V3Nb2Al in #123 by PET-OMat-S (machine-learned potential) -> lowest optical phonon at the zone centre (negative if imaginary) 69.03 cm⁻¹
Ge5Si8C in #160 by SevenNet-0 (machine-learned potential) -> lowest optical phonon at the zone centre (negative if imaginary) 44.99 cm⁻¹
Tl2GaAl2N5 in #119 by PET-OMat-S+D3(BJ) (machine-learned potential) -> lowest optical phonon at the zone centre (negative if imaginary) 34.95 cm⁻¹
Sr2CdAuZn4 in Pm by PET-MAD-S 1.6 (machine-learned potential) -> lowest optical phonon at the zone centre (negative if imaginary) 39.71 cm⁻¹
BiSbTe in #129 by r²SCAN -> lowest optical phonon at the zone centre (negative if imaginary) -57.51 cm⁻¹
V8Cr in I4/mmm by PBEsol -> lowest optical phonon at the zone centre (negative if imaginary) 161.0 cm⁻¹
BaPtSi3 in #107, biaxial ε∥ = -4.5%, (001) plane by PBEsol -> lowest optical phonon at the zone centre (negative if imaginary) 123.6 cm⁻¹
Ti2Ni3 in Cmcm by MACE-MPA-0 (machine-learned potential) -> lowest optical phonon at the zone centre (negative if imaginary) 100.5 cm⁻¹
BaCaCdAs2 in #36 by PET-MAD-S 1.6 (machine-learned potential) -> lowest optical phonon at the zone centre (negative if imaginary) 57.44 cm⁻¹
SrAg2Te2 in #15 by HISS -> lowest optical phonon at the zone centre (negative if imaginary) 11.59 cm⁻¹
CO2 in R-3c by r²SCAN+D3(BJ) -> lowest optical phonon at the zone centre (negative if imaginary) 26.48 cm⁻¹
ScIr2Co in #123 by SevenNet-l3i5 (machine-learned potential) -> lowest optical phonon at the zone centre (negative if imaginary) 110.2 cm⁻¹